When gaseous IrCp(vtms)(CO)⁺ (doublet, cation of: carbonyl(cyclopentadienyl)(vinyltrimethylsilane)iridium) is calculated with ωB97X-D3(BJ), the length of the shortest bond between central Ir and ligand C is 1.900 Å, the longest Ir–C distance from the central atom to a ligand is 2.254 Å, the C–Ir–Cg angle (Cg = Cp ring centroid) is 130 degrees, the C-Ir-vtms angle is 95 degrees and the Cp-Ir-vtms angle is 131 degrees.